{"compound": "MgCd2Se3", "space_group": "Cmc2_1, #36", "system": "biaxially strained by +1% in the (001) plane", "method": "HSE06 hybrid DFT", "unit cell dimension a [angstrom]": 13.04, "length of lattice vector b [angstrom]": 7.527, "c-axis lattice parameter [angstrom]": 6.948, "theoretical density [g cm⁻³]": 4.735, "average nearest-neighbor distance ⟨d_NN⟩ [angstrom]": 2.615, "smallest first-neighbour distance of cadmium [angstrom]": 2.669}
{"compound": "Sc2S3 (scandium(III) sulfide)", "space_group": "C2/m, #12", "method": "r2SCAN meta-GGA", "unit cell dimension a [angstrom]": 6.402, "length of lattice vector b [angstrom]": 11.07, "c-axis lattice parameter [angstrom]": 6.370, "theoretical density [g cm⁻³]": 2.905, "average nearest-neighbor distance ⟨d_NN⟩ [angstrom]": 2.557, "conventional-cell β [°]": 109.6, "experiment": "Sc2S3 (orthorhombic, Fddd): density 2.91 g/cm³ (298 K)"}
{"compound": "Co2GaGe2", "space_group": "P-3m1, #164", "method": "r2SCAN meta-GGA", "unit cell dimension a [angstrom]": 4.052, "c-axis lattice parameter [angstrom]": 4.721, "theoretical density [g cm⁻³]": 8.236, "average nearest-neighbor distance ⟨d_NN⟩ [angstrom]": 2.376}
{"compound": "InGaAl2N4", "space_group": "R3m", "method": "r2SCAN meta-GGA", "unit cell dimension a [angstrom]": 3.217, "c-axis lattice parameter [angstrom]": 31.87, "theoretical density [g cm⁻³]": 5.135, "average nearest-neighbor distance ⟨d_NN⟩ [angstrom]": 1.923, "smallest first-neighbour distance of gallium [angstrom]": 1.917, "largest Ga–ligand distance in the first coordination shell [angstrom]": 1.971}
{"compound": "NbCoNiAl", "space_group": "F-43m", "system": "at 1.5 GPa", "method": "r2SCAN meta-GGA", "unit cell dimension a [angstrom]": 5.947, "theoretical density [g cm⁻³]": 7.503, "average nearest-neighbor distance ⟨d_NN⟩ [angstrom]": 2.575, "smallest first-neighbour distance of aluminum [angstrom]": 2.575, "largest Al–ligand distance in the first coordination shell [angstrom]": 2.575, "volume change [%]": -0.788}
{"compound": "Cu2In2STe3", "space_group": "C2, #5", "method": "r2SCAN meta-GGA", "unit cell dimension a [angstrom]": 13.54, "length of lattice vector b [angstrom]": 6.050, "c-axis lattice parameter [angstrom]": 6.068, "theoretical density [g cm⁻³]": 5.762, "average nearest-neighbor distance ⟨d_NN⟩ [angstrom]": 2.469, "conventional-cell β [°]": 116.5}
{"compound": "LaScNi2Sn2", "space_group": "P-3m1, #164", "system": "at 2 GPa", "method": "r2SCAN meta-GGA", "unit cell dimension a [angstrom]": 4.420, "c-axis lattice parameter [angstrom]": 7.269, "theoretical density [g cm⁻³]": 7.272, "average nearest-neighbor distance ⟨d_NN⟩ [angstrom]": 2.736, "smallest first-neighbour distance of lanthanum [angstrom]": 3.306, "largest La–ligand distance in the first coordination shell [angstrom]": 3.634}
{"compound": "In5GaAs2Sb4", "space_group": "C2, #5", "system": "biaxially strained by +1.5% in the (001) plane", "method": "r2SCAN meta-GGA", "unit cell dimension a [angstrom]": 14.41, "length of lattice vector b [angstrom]": 6.422, "c-axis lattice parameter [angstrom]": 8.893, "theoretical density [g cm⁻³]": 5.481, "average nearest-neighbor distance ⟨d_NN⟩ [angstrom]": 2.673, "smallest first-neighbour distance of arsenic [angstrom]": 2.542}
{"compound": "WPdPt", "space_group": "Cmcm, #63", "system": "biaxially strained by +1.2% in the (100) plane", "method": "r2SCAN meta-GGA", "unit cell dimension a [angstrom]": 2.721, "length of lattice vector b [angstrom]": 14.79, "c-axis lattice parameter [angstrom]": 4.542, "theoretical density [g cm⁻³]": 17.64, "average nearest-neighbor distance ⟨d_NN⟩ [angstrom]": 2.721, "smallest first-neighbour distance of tungsten [angstrom]": 2.721}
{"compound": "FrKBr2", "space_group": "R-3m, #166", "method": "r2SCAN meta-GGA", "unit cell dimension a [angstrom]": 4.925, "c-axis lattice parameter [angstrom]": 24.82, "theoretical density [g cm⁻³]": 4.032, "average nearest-neighbor distance ⟨d_NN⟩ [angstrom]": 3.442, "average distance from Fr to its 6 nearest neighbors [angstrom]": 3.684}
{"compound": "MgS2", "space_group": "Pa-3", "method": "r2SCAN meta-GGA", "unit cell dimension a [angstrom]": 6.095, "theoretical density [g cm⁻³]": 2.593, "average nearest-neighbor distance ⟨d_NN⟩ [angstrom]": 2.253, "smallest first-neighbour distance of magnesium [angstrom]": 2.590, "largest Mg–ligand distance in the first coordination shell [angstrom]": 2.590}
{"compound": "CaCu4As2", "space_group": "R-3m, #166", "method": "r2SCAN meta-GGA", "unit cell dimension a [angstrom]": 4.119, "c-axis lattice parameter [angstrom]": 22.66, "theoretical density [g cm⁻³]": 6.645, "average nearest-neighbor distance ⟨d_NN⟩ [angstrom]": 2.517}
{"compound": "Cu2SnSiP4", "space_group": "I-4, #82", "method": "r2SCAN meta-GGA", "unit cell dimension a [angstrom]": 5.380, "c-axis lattice parameter [angstrom]": 10.67, "theoretical density [g cm⁻³]": 4.276, "average nearest-neighbor distance ⟨d_NN⟩ [angstrom]": 2.293}
{"compound": "SrMg2H6", "space_group": "P-31m, #162", "method": "HSE06 hybrid DFT", "unit cell dimension a [angstrom]": 5.139, "c-axis lattice parameter [angstrom]": 5.129, "theoretical density [g cm⁻³]": 2.014, "average nearest-neighbor distance ⟨d_NN⟩ [angstrom]": 2.000, "smallest first-neighbour distance of strontium [angstrom]": 2.426, "largest Sr–ligand distance in the first coordination shell [angstrom]": 2.426}
{"compound": "SnSe (tin monoselenide)", "space_group": "Fmm2, #42", "system": "at 1 GPa", "method": "rVV10", "unit cell dimension a [angstrom]": 6.068, "length of lattice vector b [angstrom]": 12.62, "c-axis lattice parameter [angstrom]": 6.068, "theoretical density [g cm⁻³]": 5.652, "average nearest-neighbor distance ⟨d_NN⟩ [angstrom]": 2.774, "smallest first-neighbour distance of selenium [angstrom]": 2.774, "experiment": "SnSe (Pnma) at ambient pressure: density 6.179 g/cm³ (273 K)"}
{"compound": "GaAlS2Se", "space_group": "Cm, #8", "system": "-1.2% [010] uniaxial strain", "method": "r2SCAN meta-GGA", "unit cell dimension a [angstrom]": 12.43, "length of lattice vector b [angstrom]": 3.703, "c-axis lattice parameter [angstrom]": 5.501, "theoretical density [g cm⁻³]": 3.478, "average nearest-neighbor distance ⟨d_NN⟩ [angstrom]": 2.259, "smallest first-neighbour distance of sulfur [angstrom]": 2.180}